First-principles data

r2SCAN+rVV10 run on NaAuCo2O4 in C2/m (remark: doubtful: it includes the strain energy of another functional's geometry) finished: mixing energy relative to AuCoO2 and NaCoO2 in the P63/mmc structure = 105.8 meV atom⁻¹